| Crystal | Symmetry | System | Theory | Result |
|---|---|---|---|---|
| LiC$_{2}$HO$_{2}$ | P$\bar{1}$, No. 2 | S$_\text{O}$ (site 2 of 2), site fraction 1/16 | r²SCAN | theoretical widest gap near the Fermi level 2.107 eV; theoretical gap between filled and empty levels 2.107 eV |
| (100)-oriented CoGe$_{2}$Hf surface | P4/nmm, No. 129 | 11.3-Å-thick slab | GAM | density of states within about 0.2 eV of the Fermi level 0.544 states/eV per atom |